First-principles data

Within r²SCAN+rVV10, Ta9Bi in Pmmn, #59 is found to have a net magnetic moment of 0.00 μB per atom.
Within r²SCAN, NaMg5O5F in P4/mmm, #123 is found to have an energy above competing phases of 58 meV/atom.
diamond (C) doped with boron to 10^19 cm⁻³ at a growth temperature of 1300 °C was studied in VASP (PBEsol) (remark: an upper limit), where its log10 of the compensating charge per cm³ equals 12.
Within Quantum ESPRESSO (PBE, equivalent core), a surface of H–Si–Si(O)–CH3 dimers strained by −0.5% is found to have a Si 2p shift of the right atom of 0.76 eV.
HfOs in Pm-3m was studied in r²SCAN, where its density equals 17.99 g/cm³, its energy above competing phases equals -245 meV/atom, its cohesive energy equals 8.03 eV/atom and its states at Fermi level equals 0.13 per eV per atom.
Within PBE, the sulfur-bridged dimer of F-terminated Si (left) and H-terminated Si(O)(O) (right), subjected to −1% strain is found to have a strain and crowding energy of 0.87 eV per dimer and an ionisation energy of 5.28 eV.
The (001) surface of OsPS in P21/c was studied in r²SCAN, where its surface energy equals 1.49 J/m².
GaP containing 1×10¹³ Mg atoms/cm³ and strained by +0.5% was studied in VASP (r²SCAN), where its binding energy equals 45.5 meV, its rms radius equals 2.47 nm and its freeze-out temperature equals 51.7 K.
the high-k/metal gate stack of WC over 2.6 nm HfO2 over 0.5 nm SiO2 with 2 C incorporated in the oxygen plane was studied in VASP (PBE), where its threshold voltage equals 0.306 V, its log10 of the gate leakage equals -6.42 A/cm², its channel charge equals 6.09 10¹²/cm² and its effective work function equals 4.51 eV.
Co3ZnC in Pm-3m was studied in PBE, where its formation energy equals -0.02 eV per atom.
A (1 1 2) slab of HfPd2Au in I4/mmm, #139 was studied in RPBE, where its adsorption energy of C by RPBE equals 3.55 eV, its adsorption energy of O by RPBE equals -0.49 eV and its adsorption energy of C less that of O by RPBE equals 4.04 eV.
Within r²SCAN+U, scaled to measurement, Ba2MgSi2O7 in P-421m is found to have an energy of Mn²⁺'s emission from r2SCAN+U of 2.28 eV.
ZnSe–MgSe alloy (25% MgSe) doped with Li to 10^17.3 cm⁻³ and grown at 1000 °C at anion share 0.8 was studied in VASP (PBEsol with hybrid band edges), where its acceptor level equals 0.155 eV and its supersaturation equals -0.792 eV.
Within PBE, a (1 1 1) slab of C15 ThMg2 is found to have a surface energy of 0.98 J/m².
Within VASP (RPBE), −1.5% strained Pd(111) with a surface layer of Pt and a subsurface layer of Ir is found to have a d-band centre of -2.35 eV, a lowest exchange energy with the second layer of 0.22 eV, a height of OH above the scaling line of 0.07 eV and an overpotential of oxygen reduction of 0.613 V.
Sr4Ca2Se3Cl6 in P31m, #157 was studied in r²SCAN+rVV10, where its volume equals 28.3 Å³ per atom.